Computed values

Zr2Hf2S7Se [P3m1] / MACE-MPA-0+D3(BJ) (machine-learned potential) / cell volume per atom: 22.2 Å^3/atom